Simulation summary

At the SevenNet-0 (machine-learned potential) level, AlInSe3 (C2/m) (+3% uniaxial strain along [100]) shows an energy relative to the unstrained cell of 1.694 meV/atom and a uniaxial stress, positive in tension of 0.758 GPa.

According to PET-OMat-S (machine-learned potential), GeSc2S2Te2 (I-4m2) (remark: without LO-TO splitting) has a top optical phonon of 260 cm-1.

According to DFT-PBEsol, Co2IP (R-3m) (on the lattice of Fe2PI) has a mean distance to the nearest neighbour of 2.367 Å and a mean distance from the Co site to its 3 nearest neighbours of 2.201 Å.

According to SevenNet-l3i5 (machine-learned potential), Al4CuRu (I422) (-0.5% uniaxial strain along [110]) has a volume of 15.6 Å³/atom.

According to DFT-PBEsol, Sc3In2N5 (R-3m) (+1.5% biaxial strain in the (0001) plane) has a mean electron mass of 0.63 m_e.

According to DFT-r2SCAN, a sheet of NiCl2 has an ionization energy of 7.31 eV.

According to DFT-PBEsol, BaIrO4Sr (I4mm) (-1.2% biaxial strain in the (001) plane) has a density of states within about 0.2 eV of the Fermi level of 0.502 states/eV per atom, an energy relative to the unstrained cell of 4.482 meV/atom and a mean in-plane stress, positive in tension of -4.366 GPa.

At the DFT-PBEsol level, As2Ga5P2Sb (I-4m2) (+3.6% biaxial strain in the (001) plane) (remark: doubtful: the gap is so narrow that the bands may be inverted) shows a mean electron mass of 0.03 m_e.

At the DFT-PBEsol level, AlIr (P3m1) (-2% biaxial strain in the (0001) plane) shows a density of states within about 0.2 eV of the Fermi level of 0.571 states/eV per atom.

At the r²SCANh level, a 2D sheet of S3Se3Ti2 (remark: doubtful: the step to a band edge, which was taken from another method's bands, may not hold here) shows an electron affinity of 4.85 eV.

According to rSCAN, HfFeSe (F-43m) (+2.4% uniaxial strain along [111]) (remark: doubtful: it includes the strain energy of another functional's geometry) has an energy relative to the unstrained cell of 2.142 meV/atom.

According to DFT-PBE, HfO8TiZr2 (I-42m) (+1.5% biaxial strain in the (110) plane, other dimensions held) has a static permittivity of 39.1.

At the MACE-MPA-0 (machine-learned potential) level, TiYZr2 (P3m1) shows a bulk modulus of 69 GPa.

At the GFN1-xTB (tight binding) level, MoNbS4 (R3m) shows a bulk modulus of 53 GPa.

According to PET-OMat-S (machine-learned potential), Cs2Zn2Cl3Br3 (P-6m2) (+2.4% biaxial strain in the (10-10) plane) has a volume of 33.2 Å³/atom.

According to DFT-PBEsol, LiNbO3-type zinc metagermanate has a calculated band gap of 1.68 eV.

At the GFN1-xTB (tight binding) level, GeN8Si5 (Pm) shows a volume of 11.6 Å³/atom.

At the DFT-PBEsol level, Br6CdHgK2 (P4/mmm) (at 4.5 GPa) shows a density of states within about 0.2 eV of the Fermi level of 0.052 states/eV per atom.

At the PET-OMAD-S (machine-learned potential) level, wurtzite zinc(II) selenide (P63mc) (+2.4% biaxial strain in the (10-10) plane, other dimensions held) shows a lowest optical phonon at the zone centre (negative if imaginary) of 55.41 cm⁻¹.

According to DFT-HSE06, AsBiGaIn (R3m) (on the lattice of InGaAsSb) has a calculated band gap of 0.00 eV.

At the DFT-r2SCAN level, C2MoTaV (R3m) (+4.5% uniaxial strain along [1-100], other dimensions held) shows a density of states within about 0.2 eV of the Fermi level of 0.652 states/eV per atom, an energy relative to the unstrained cell of 30.26 meV/atom and a uniaxial stress, positive in tension of 18.07 GPa.

According to DFT-PBE, IrCu3 (R-3m) has a density of 12.35 g/cm³, a mean distance to the nearest neighbour of 2.579 Å, a lattice constant a of 2.650 Å, a lattice constant c of 25.39 Å and a mean distance from the Cu site to its 12 nearest neighbours of 2.621 Å.

According to DFT-PBE, RuWO5 (I4mm) has a net moment of 0.16 μB/atom.

According to PBE+D3(BJ), HfPtS2Se2 (P3m1) (+1% uniaxial strain along [1-100]) has a volume of 21.8 Å³/atom.

At the DFT-PBE level, Cu2Se2Tl (I4/mmm) shows a calculated band gap of 0.00 eV.

According to DFT-PBEsol, AgGaOTe (R3m) (on the lattice of AgGaOSe) has a density of states within about 0.2 eV of the Fermi level of 0.364 states/eV per atom.

According to PET-OMat-S (machine-learned potential), Ga2AlSb3 (Pm) (+2% uniaxial strain along [001]) has a volume of 30.5 Å³/atom.

At the PET-OMat-S (machine-learned potential) level, PtAg2Ir3 (P4mm) (remark: without LO-TO splitting) shows a top optical phonon of 193 cm-1.

According to PBEsol+U, HfO6Pb2Ti (Pmm2) (remark: doubtful) has a hole mass (harmonic mean over directions) of 0.506 m_e.

According to DFT-PBE, Mg3O7Zn4 (R3m) (R3m order with 14% unlike pairs) has a volume of 12.3 Å³/atom.

At the DFT-PBE level, ZnTiNiO4 (Imma) shows a hole mass (harmonic mean over directions) of 1.426 m_e and a largest spin moment on one atom of 1.520 μB.

At the vdW-DF-cx level, Rh6TaW (P4/mmm) shows a volume of 14.1 Å³/atom.